r²SCAN+rVV10 run on cubic La₃Cu₃Bi₄ in I4̄3d, temp. 300 K finished: ω at 50% κ_ph accumulation (100 nm grains) = 48 1/cm, ω at 90% κ_ph accumulation (100 nm grains) = 104 1/cm
r²SCAN+U run on trigonal FeInF₆ in P3̄1c, temp. 300 K finished: ω at 50% κ_ph accumulation (100 nm grains) = 63 1/cm, ω at 90% κ_ph accumulation (100 nm grains) = 158 1/cm
r²SCAN+U run on rhombohedral ZnMnCr₂O₆ in R3, temp. 600 K finished: ω at 50% κ_ph accumulation (100 nm grains) = 97 1/cm, ω at 90% κ_ph accumulation (100 nm grains) = 282 1/cm
r²SCAN+rVV10 run on monoclinic ordered Mg₀.₅Cd₀.₅Te₀.₇₅Se₀.₂₅ in C2, temp. 300 K finished: ω at 50% κ_ph accumulation (100 nm grains) = 33 1/cm, ω at 90% κ_ph accumulation (100 nm grains) = 85 1/cm
r2SCAN run on orthorhombic Zr₃O₃N₂ in Cmc2₁, temp. 300 K finished: ω at 50% κ_ph accumulation (100 nm grains) = 95 1/cm, ω at 90% κ_ph accumulation (100 nm grains) = 270 1/cm
r²SCAN+U run on Lu2NiMnO6 in P21/c, at 300 K finished: ω at 50% κ_ph accumulation (100 nm grains) = 73 1/cm, ω at 90% κ_ph accumulation (100 nm grains) = 262 1/cm
r²SCAN+rVV10 run on tetragonal BaMg₂Sb₂ in I4/mmm, temp. 300 K finished: ω at 50% κ_ph accumulation (100 nm grains) = 66 1/cm, ω at 90% κ_ph accumulation (100 nm grains) = 251 1/cm
r2SCAN run on rhombohedral YWN₃ in R3c, temp. 600 K finished: ω at 50% κ_ph accumulation (100 nm grains) = 83 1/cm, ω at 90% κ_ph accumulation (100 nm grains) = 353 1/cm
r2SCAN run on CaFeOSe in Cmc21, at 300 K finished: ω at 50% κ_ph accumulation (100 nm grains) = 64 1/cm, ω at 90% κ_ph accumulation (100 nm grains) = 160 1/cm
r²SCAN+U run on eldfellite (NaFe(SO₄)₂), temp. 300 K finished: ω at 50% κ_ph accumulation (100 nm grains) = 81 1/cm, ω at 90% κ_ph accumulation (100 nm grains) = 301 1/cm
r2SCAN run on rhombohedral ScIn₃S₆ in R3, temp. 600 K finished: ω at 50% κ_ph accumulation (100 nm grains) = 47 1/cm, ω at 90% κ_ph accumulation (100 nm grains) = 121 1/cm
r²SCAN+rVV10 run on orthorhombic InAlS₃ in Cmc2₁, temp. 600 K finished: ω at 50% κ_ph accumulation (100 nm grains) = 50 1/cm, ω at 90% κ_ph accumulation (100 nm grains) = 168 1/cm
r2SCAN run on rhombohedral Cu₄SnP₁₀ in R3m, temp. 300 K finished: ω at 50% κ_ph accumulation (100 nm grains) = 127 1/cm, ω at 90% κ_ph accumulation (100 nm grains) = 178 1/cm
r²SCAN+rVV10 run on monoclinic ordered Ba₀.₂₅Sr₀.₂₅Ca₀.₅Te in P2/m, temp. 300 K finished: ω at 50% κ_ph accumulation (100 nm grains) = 54 1/cm, ω at 90% κ_ph accumulation (100 nm grains) = 96 1/cm
r2SCAN run on BiGeSbO6 in P-31c, at 300 K finished: ω at 50% κ_ph accumulation (100 nm grains) = 95 1/cm, ω at 90% κ_ph accumulation (100 nm grains) = 355 1/cm
r²SCAN+U run on rhombohedral CoPtF₆ in R3̄, temp. 600 K finished: ω at 50% κ_ph accumulation (100 nm grains) = 62 1/cm, ω at 90% κ_ph accumulation (100 nm grains) = 182 1/cm
r2SCAN run on Ba3CaPdO6 in R-3c, at 300 K finished: ω at 50% κ_ph accumulation (100 nm grains) = 70 1/cm, ω at 90% κ_ph accumulation (100 nm grains) = 220 1/cm
r2SCAN run on type-I clathrate Si in Pm-3n, at 300 K finished: ω at 50% κ_ph accumulation (100 nm grains) = 115 1/cm, ω at 90% κ_ph accumulation (100 nm grains) = 243 1/cm
r²SCAN+U+rVV10 run on triclinic Tl₂Ni(H₂P₂O₇)₂·2H₂O in P1̄, temp. 300 K finished: ω at 50% κ_ph accumulation (100 nm grains) = 57 1/cm, ω at 90% κ_ph accumulation (100 nm grains) = 355 1/cm
r²SCAN+U run on InAlCr2O6 in R3, at 300 K finished: ω at 50% κ_ph accumulation (100 nm grains) = 107 1/cm, ω at 90% κ_ph accumulation (100 nm grains) = 302 1/cm
r²SCAN+rVV10 run on monoclinic GeAsP in P2₁, temp. 600 K finished: ω at 50% κ_ph accumulation (100 nm grains) = 56 1/cm, ω at 90% κ_ph accumulation (100 nm grains) = 120 1/cm
r2SCAN run on Cu2CdSiSeS3 in Cm, at 600 K finished: ω at 50% κ_ph accumulation (100 nm grains) = 37 1/cm, ω at 90% κ_ph accumulation (100 nm grains) = 72 1/cm
r2SCAN run on Y2CF2 in P-3m1, at 600 K finished: ω at 50% κ_ph accumulation (100 nm grains) = 111 1/cm, ω at 90% κ_ph accumulation (100 nm grains) = 313 1/cm
r²SCAN+rVV10 run on rhombohedral TlTmTe₂ in R3̄m, temp. 300 K finished: ω at 50% κ_ph accumulation (100 nm grains) = 33 1/cm, ω at 90% κ_ph accumulation (100 nm grains) = 115 1/cm
r2SCAN run on tetragonal BaCa₄Co₂N₄ in P4/ncc, temp. 300 K finished: ω at 50% κ_ph accumulation (100 nm grains) = 70 1/cm, ω at 90% κ_ph accumulation (100 nm grains) = 176 1/cm
r²SCAN+rVV10 run on tetragonal Ba₂HBr₂F in P4̄m2, temp. 600 K finished: ω at 50% κ_ph accumulation (100 nm grains) = 56 1/cm, ω at 90% κ_ph accumulation (100 nm grains) = 99 1/cm
r²SCAN+U run on monoclinic Fe₃B₇O₁₄ in Cc, temp. 600 K finished: ω at 50% κ_ph accumulation (100 nm grains) = 92 1/cm, ω at 90% κ_ph accumulation (100 nm grains) = 324 1/cm
r²SCAN+U run on Zn2CoO4 in P4122, at 600 K finished: ω at 50% κ_ph accumulation (100 nm grains) = 68 1/cm, ω at 90% κ_ph accumulation (100 nm grains) = 150 1/cm
r²SCAN+rVV10 run on Cs2PdCl4 in P4/mmm, at 300 K finished: ω at 50% κ_ph accumulation (100 nm grains) = 28 1/cm, ω at 90% κ_ph accumulation (100 nm grains) = 56 1/cm
r2SCAN run on monoclinic Ca₁₁Fe₂N₁₀ in Cm, temp. 600 K finished: ω at 50% κ_ph accumulation (100 nm grains) = 67 1/cm, ω at 90% κ_ph accumulation (100 nm grains) = 220 1/cm
r2SCAN run on K2Hf2O5 in Pnna, at 300 K finished: ω at 50% κ_ph accumulation (100 nm grains) = 62 1/cm, ω at 90% κ_ph accumulation (100 nm grains) = 420 1/cm
r²SCAN+rVV10 run on tetragonal MgInGaSe₄ in I4̄, temp. 600 K finished: ω at 50% κ_ph accumulation (100 nm grains) = 38 1/cm, ω at 90% κ_ph accumulation (100 nm grains) = 82 1/cm